Simulation summary

With HSE06, we obtain for BaSi₄O₉ [C2] a ⟨d_NN⟩ (Ba site, 7-fold coordination) of 2.693 Å.